## phosphorus atom replacing tin in a free-standing 1T-SnS2 monolayer
r²SCAN+rVV10 results
remark: such values missed their lab check
(−1/0) acceptor level above the valence band: 1.60 eV
(−1/0) acceptor level below the conduction band: 0.36 eV
charge-state transition energy E(0/-1) on the absolute vacuum scale: -5.52 eV